Calculated properties

Formula; Case; Theory; Remark; Energy of the parent bulk crystal relative to the bulk monoclinic (P21/c) phase [meV per cation]
a free-standing (001) film of 8 cation layers cut from tetragonal (P42/nmc) ZrO2; indexed on a 3.6 × 3.6 × 5.2 Å cell, with 2 × (O replaced by 2 F) on each face per 26 Å² cell; HSE06 on r2SCAN+rVV10 geometries; not checked against measurements; 95.3
freestanding HfO2 membrane with (111) faces and 5 cation layers, derived from the polar oIII polymorph (Pca2_1); polar axis c, with 5 H2O taken up on each face per 45 Å² cell; PBEsol on r2SCAN+rVV10 geometries; not checked against measurements; 60.0